DFT results

PBE+D3(BJ) predicts that a two-dimensional structure of WSSe [P-3m1] (3-layer-thick film) has a mean distance to the nearest neighbour of 2.454 Å, a height between the outermost atoms of 15.76 Å and a mean spacing of the layers of 6.249 Å.